Calculated properties

We ran r²SCAN-D4//ωB97X-D3(BJ) on the gas-phase ion-pair formation e⁻ + ZnEt(nPr) → Zn(nPr)⁺ + C2H5⁻ + e⁻ (remark: not checked against measurements) and found that its thermochemical threshold at 0 K is 9.95 eV.